r²SCAN run on Ta3WC4 [P3m1] finished: theoretical energy gap = 0.00 eV
GW (G0W0@r2SCAN) run on rubidium silver carbide (RbAgC2) [P-6m2, hexagonal], start: r²SCAN finished: theoretical energy gap = 5.17 eV
PBE run on MnSiP2 [I-42d] finished: theoretical energy gap = 0.60 eV
HSE06+D3 run on MoSCl [F-43m] finished: theoretical energy gap = 1.91 eV
r2SCAN+D4 run on (P4NH3S4)(NH3) [P1, triclinic] finished: theoretical energy gap = 2.17 eV
DD-r2SCANH with spin-orbit coupling run on Na2PtS2 [Cmc21] finished: theoretical energy gap = 2.67 eV
HSE06 run on Si4P3H7 [P31m] finished: theoretical energy gap = 3.32 eV
HSE06 run on BaCd(SO4)2 [C2] finished: theoretical energy gap = 6.38 eV
r²SCAN run on copper silver selenide [P4/nmm, tetragonal] finished: theoretical energy gap = 0.00 eV
HSEsol run on Cu6W4S11 [P3m1] finished: theoretical energy gap = 2.47 eV
HSE06 with spin-orbit coupling run on Li2CdSnS4 [Pmn21] finished: theoretical energy gap = 3.05 eV [measured: band gap 3.26 eV (orthorhombic)]
HSE06 run on Zn3H2Cl4 [Fdd2, orthorhombic] finished: theoretical energy gap = 6.03 eV
HSE06 run on rubidium silver gold chloride (Rb2AgAuCl4) [Fmmm, orthorhombic] finished: theoretical energy gap = 3.56 eV
PBE run on KLa(CO3)2 [Pmc21, orthorhombic] finished: theoretical energy gap = 4.03 eV
r²SCAN run on PdSbTe [P213] finished: theoretical energy gap = 0.00 eV [measured: PdSbTe (cobaltite type): band gap 0 eV (a metal, no gap)]
DD-r2SCANH with spin-orbit coupling run on Na3Au2O4F [C2/m, monoclinic] finished: theoretical energy gap = 4.15 eV